First-principles data

Au(111)/In2O3(0001) (corundum structure) | r²SCAN+rVV10 (remark: this method failed a lab check: a work of adhesion's change between two substrates) | work of separation: 1.11 J/m² | work of adhesion (at most twice the metal's surface energy): 1.11 J/m² | contact angle: 95 degrees
a-HfO2–Os3Lu interface | DFT-r2SCAN (remark: a learned potential made the glass; this method failed a lab check: effective work function on HfO₂) | effective work function: 3.766 eV
CdPSe3/HfNI van der Waals heterostructure | r²SCAN+rVV10 with HSE06 band edges (remark: this method failed a lab check: barrier for holes) | hole barrier from the lower sheet into the upper: 1.007 eV
R-3m BaNiF6(11-20) on P-4m2 AlInP2(100) [zincblende (110)] | r²SCAN+rVV10 with HSE06 band edges | valence offset (film less substrate): -3.28 eV | conduction offset (film less substrate): -1.49 eV